Calculated properties

rhombohedral selenium disulfide (No. 166) by PBEsol+D3(BJ) → heat of formation 0.05 eV/atom